Calculated properties

Compound, Case, Theory, Remark, Result
reactant complex of the gas-phase reaction Mo(MeCp)(CO)2(NO) + Si(OH)(NH2)3 → Mo(OSi(NH2)3)(CO)2(NO) + MeCpH, singlet; second reactant: a molecular model of a silanol on nitride; surface modeled: silicon nitride; MeCpH: 1-methylcyclopentadiene, PBE0-D3(BJ)//ωB97X-D3(BJ), not checked against measurements, enthalpy at 298 K relative to the separated reactants -27.7 kJ/mol
"Si DB backed by three Si atoms near the Si(001)/SiO₂ interface, interface model 3", "0.8 Å into the Si from interface 2, total charge 0, reaction: Si• + H2 → Si-H + H", DFT-HSE06, one path at one site in one model; the end is hardly a minimum; this method missed its lab check, energy of the final state relative to the neutral dangling bond alone and H2 in the gas 1.37 eV
gaseous CF4, "p = 10 Pa, p(N₂) = 100 Pa", unimolecular rate theory on ωB97M(2)//PBE0-D3(BJ), the same calculation in ωB97M-V missed its lab check on main-group rates, log10 of an upper bound on the total one-step unimolecular decomposition rate in s⁻¹ (100 °C) -58.8; log10 of an upper bound on the total one-step unimolecular decomposition rate in s⁻¹ (200 °C) -43.2; log10 of an upper bound on the total one-step unimolecular decomposition rate in s⁻¹ (300 °C) -33.0; log10 of an upper bound on the total one-step unimolecular decomposition rate in s⁻¹ (400 °C) -26.0
tetragonal P42/nmc ZrO₂ with Si substituting 6.25% of the cations, "0% biaxial strain relative to the polar phase's (001) plane, lowest-energy orientation for this phase, one Zr₃₀Si₂O₆₄ SQS cell", DFT-PBEsol, "the same calculation in r2SCAN+rVV10 missed its lab check; the tetragonal cell is distorted, and is tetragonal only on average", "mean static permittivity (at fixed strain) 38.8; static permittivity normal to the film (at fixed strain, with its fourfold axis in the film's plane) 45.1; lowest principal static permittivity (at fixed strain) 20.4; middle principal static permittivity (at fixed strain) 35.0; highest principal static permittivity (at fixed strain) 61.0"